Task: estimate the r²SCAN+rVV10 with HSE06 band edges result for a substitutional F impurity at the Te site in CdMgTeSe (space group R3m).
Answer: (+/-) transition level above the valence band 0.83 eV and (+/-) transition level below the conduction band 1.00 eV